Simulation summary

Calculations on gas-phase negative ion formation via e⁻ + MoOCl$_2$ → MoCl$_2$⁻ + O with CCSD(T)//ωB97X-D3(BJ) (remark: not checked against measurements; a large triples correction) yield a thermochemical threshold E$_{th}$(0 K) of 4.35 eV. Calculations on the Cd$_\text{Si}$ defect in diamond cubic silicon in Fd-3m, cubic (charge +1, spin 3/2, about Td symmetry, nucleus: Si with 4 Si at 2.35 Å, 7.72 Å from the atom with the most spin, mean of 12 alike) with HSE (remark: the isotropic part lacks core polarization) yield an A$_{iso}$(²⁹Si) of -1.60 MHz and a silicon-29 dipolar hyperfine coupling constant (A∥ − A$_{iso}$)/2 of -0.79 MHz.